At the HSE06 + SOC level, electrons in In2GeSe4 in C2/m shows a S (300 K, doping 1e+18 cm⁻³) of -437 μV/K, a S (300 K, doping 1e+19 cm⁻³) of -250 μV/K, a S (300 K, doping 1e+20 cm⁻³) of -106 μV/K and a S (300 K, doping 1e+21 cm⁻³) of -28 μV/K.
At the r²SCAN + SOC level, free holes in BaY₂O₄ in Pnma shows a S (300 K, doping 1e+18 cm⁻³) of 668 μV/K, a S (300 K, doping 1e+19 cm⁻³) of 470 μV/K, a S (300 K, doping 1e+20 cm⁻³) of 279 μV/K and a S (300 K, doping 1e+21 cm⁻³) of 119 μV/K.
According to HSE06 + SOC, electrons in LiNbO2 in P63/mmc has a S (300 K, doping 1e+18 cm⁻³) of -642 μV/K, a S (300 K, doping 1e+19 cm⁻³) of -445 μV/K, a S (300 K, doping 1e+20 cm⁻³) of -263 μV/K and a S (300 K, doping 1e+21 cm⁻³) of -143 μV/K.
At the r²SCAN + SOC level, n-type carriers in CrVO4-type TlPO₄ shows a S (300 K, doping 1e+18 cm⁻³) of -354 μV/K, a S (300 K, doping 1e+19 cm⁻³) of -169 μV/K and a S (300 K, doping 1e+20 cm⁻³) of -48 μV/K.
According to HSE06, free holes in NaDyS₂ in R-3m has a S (300 K, doping 1e+18 cm⁻³) of 587 μV/K, a S (300 K, doping 1e+19 cm⁻³) of 390 μV/K, a S (300 K, doping 1e+20 cm⁻³) of 211 μV/K and a S (300 K, doping 1e+21 cm⁻³) of 92 μV/K.
According to r²SCAN + SOC, n-type carriers in Ag₂ZrTe₃ in C2/m (remark: The undoped crystal's own electrons and holes change the coefficient by 10 μV/K or more up to 10¹⁹ per cm³ at 600 K and up to 10²⁰ at 900 K, and the second set's often at heavier doping and lower temperature too. Those values, of which some even have their sign reversed, hang on the gap, and on giving electrons and holes the same relaxation time. r2SCAN usually makes a gap too narrow. HSE06 gives these bands a gap of 0.77 eV) has a S (300 K, doping 1e+18 cm⁻³) of -596 μV/K, a S (300 K, doping 1e+19 cm⁻³) of -397 μV/K, a S (300 K, doping 1e+20 cm⁻³) of -197 μV/K and a S (300 K, doping 1e+21 cm⁻³) of -18 μV/K.
At the r²SCAN + SOC level, free holes in Pd₂OF₂ in I4₁/amd (remark: The undoped crystal's own electrons and holes change the coefficient by 10 μV/K or more up to 10¹⁹ per cm³ at 900 K, and the second set's often at heavier doping and lower temperature too. Those values, of which some even have their sign reversed, hang on the gap, and on giving electrons and holes the same relaxation time. r2SCAN usually makes a gap too narrow. HSE06 gives these bands a gap of 2.87 eV; The holes are so heavy that they may hop rather than move in bands, which the calculation assumes) shows a S (300 K, doping 1e+18 cm⁻³) of 814 μV/K, a S (300 K, doping 1e+19 cm⁻³) of 615 μV/K, a S (300 K, doping 1e+20 cm⁻³) of 418 μV/K and a S (300 K, doping 1e+21 cm⁻³) of 228 μV/K.
According to HSE06 + SOC, free holes in Ag₃SbS₄ in Pmn2₁ has a S (300 K, doping 1e+18 cm⁻³) of 494 μV/K, a S (300 K, doping 1e+19 cm⁻³) of 301 μV/K, a S (300 K, doping 1e+20 cm⁻³) of 148 μV/K and a S (300 K, doping 1e+21 cm⁻³) of 72 μV/K.
According to HSE06 + SOC, electrons in Hg3AsS4Cl in P63mc has a S (300 K, doping 1e+18 cm⁻³) of -435 μV/K, a S (300 K, doping 1e+19 cm⁻³) of -240 μV/K and a S (300 K, doping 1e+20 cm⁻³) of -74 μV/K.
According to HSE06 + SOC, free holes in AgCd₂GaO₄ in I-42m has a S (300 K, doping 1e+18 cm⁻³) of 759 μV/K, a S (300 K, doping 1e+19 cm⁻³) of 560 μV/K, a S (300 K, doping 1e+20 cm⁻³) of 363 μV/K and a S (300 K, doping 1e+21 cm⁻³) of 175 μV/K.
According to HSE06 + SOC, free holes in Pb₄ZrTi₃O₁₂ in I4mm has a S (300 K, doping 1e+18 cm⁻³) of 491 μV/K, a S (300 K, doping 1e+19 cm⁻³) of 294 μV/K, a S (300 K, doping 1e+20 cm⁻³) of 119 μV/K and a S (300 K, doping 1e+21 cm⁻³) of 30 μV/K.
At the HSE06 + SOC level, free holes in In₅S₅Br in Pmn2₁ shows a S (300 K, doping 1e+18 cm⁻³) of 502 μV/K, a S (300 K, doping 1e+19 cm⁻³) of 306 μV/K, a S (300 K, doping 1e+20 cm⁻³) of 128 μV/K and a S (300 K, doping 1e+21 cm⁻³) of 17 μV/K.
According to r²SCAN + SOC, electrons in BiInSe3 in Cmc21 (remark: The undoped crystal's own electrons and holes change the coefficient by 10 μV/K or more up to 10¹⁸ per cm³ at 900 K, and the second set's often at heavier doping and lower temperature too. Those values hang on the gap, and on giving electrons and holes the same relaxation time. r2SCAN usually makes a gap too narrow. HSE06 gives these bands a gap of 1.15 eV) has a S (300 K, doping 1e+18 cm⁻³) of -333 μV/K, a S (300 K, doping 1e+19 cm⁻³) of -157 μV/K, a S (300 K, doping 1e+20 cm⁻³) of -86 μV/K and a S (300 K, doping 1e+21 cm⁻³) of -40 μV/K.
According to r²SCAN + SOC, n-type carriers in Mg₃V₂O₈ in Cmce (remark: The electrons are so heavy that they may hop rather than move in bands, which the calculation assumes) has a S (300 K, doping 1e+18 cm⁻³) of -749 μV/K, a S (300 K, doping 1e+19 cm⁻³) of -550 μV/K, a S (300 K, doping 1e+20 cm⁻³) of -353 μV/K and a S (300 K, doping 1e+21 cm⁻³) of -164 μV/K.
At the r²SCAN + SOC level, electrons in Cs2Mg(H2P2O7)2·2H2O in P-1 shows a S (300 K, doping 1e+18 cm⁻³) of -405 μV/K, a S (300 K, doping 1e+19 cm⁻³) of -214 μV/K and a S (300 K, doping 1e+20 cm⁻³) of -69 μV/K.
According to HSE06 + SOC, n-type carriers in Ba₂Sr₃CaMg₂Si₄O₁₆ in Pm has a S (300 K, doping 1e+18 cm⁻³) of -381 μV/K, a S (300 K, doping 1e+19 cm⁻³) of -192 μV/K and a S (300 K, doping 1e+20 cm⁻³) of -59 μV/K.